Formula, Symmetry, Case, Method, Remark, Result, expt.
titanium tantalum silicide (TiTaSi₄), F222, -, PET-OMAD-S (machine-learned potential), -, atomic volume 14.1 Å3/atom, -
Ge₂BiSb₃Te₈, Pm, biaxially strained by -2.4% in the (001) plane, PW91, doubtful: the gap is so narrow that the bands may be crossed or inverted, calculated electronic band gap 0.07 eV, -
gray Se, -, -, PBE+D3(BJ), doubtful: it relaxed to a cell whose proportions differ from the given one's by over 8%, calculated electronic band gap 0.46 eV, band gap 1.85 eV (300 K)
Sn₂Se₃Te, P3m1, -, r2SCAN+D3(BJ), -, density of states N(E) averaged over approximately EF ± 0.2 eV 0.490 states/eV per atom, -